Calculated properties

## amorphous indium-gallium oxide (1:2 In:Ga), O atom (bonded to 1 In and 2 Ga; 2.51 Å from the defect) at interstitial H (charge -1; as H on metal; nearest metals Ga at 1.6 Å, Ga at 2.0 Å, Ga at 2.9 Å, Ga at 3.0 Å and In at 3.1 Å)
r2SCAN meta-GGA results
remark: such values missed their lab check; a learned potential made the glass; usually not the lowest form at this charge
quadrupole coupling C_Q of ¹⁷O: 5.30 MHz
field-gradient asymmetry η: 0.29

## amorphous gallium-zinc oxide (5:1 Ga:Zn), O atom (bonded to 2 Ga and 1 Zn at 1.82 to 2.01 Å), undefected host, quenched structure no. 5
HSE06 on r²SCAN geometries results
remark: such values missed their lab check; a learned potential made the glass
quadrupole coupling C_Q of ¹⁷O: 5.57 MHz

## amorphous In-Ga-Zn oxide (In:Ga:Zn = 2:3:1), O atom (bonded to 1 In and 2 Ga; 2.42 Å from the defect) at interstitial H (charge +1; as a hydroxyl; nearest metals Ga at 2.4 Å, Ga at 2.5 Å, Ga at 2.6 Å, In at 2.8 Å and Zn at 2.8 Å)
r2SCAN meta-GGA results
remark: such values missed their lab check; a learned potential made the glass
quadrupole coupling C_Q of ¹⁷O: 4.86 MHz
field-gradient asymmetry η: 0.48

## amorphous In-Ga oxide (In:Ga = 1:5), O atom (bonded to 3 Ga; 3.58 Å from the defect) at interstitial H (charge +1; as a hydroxyl; nearest metals Ga at 2.4 Å, Ga at 2.5 Å, Ga at 2.9 Å, In at 3.0 Å and Ga at 3.1 Å)
LAK on r²SCAN geometries results
remark: such values missed their lab check; a learned potential made the glass; includes a lasting rearrangement of the glass
quadrupole coupling C_Q of ¹⁷O: 4.14 MHz

## low-density amorphous structure of InGaZnO₄ at 5.24 grams per cubic centimetre, O atom (bonded to 2 Ga and 1 Zn; 3.59 Å from the defect) at interstitial H (charge +1; as a hydroxyl; nearest metals Zn at 2.5 Å, In at 2.7 Å, Zn at 3.0 Å, Zn at 3.1 Å and Ga at 3.4 Å)
r2SCAN meta-GGA results
remark: such values missed their lab check; a learned potential made the glass; includes a lasting rearrangement of the glass
quadrupole coupling C_Q of ¹⁷O: 3.52 MHz
field-gradient asymmetry η: 0.63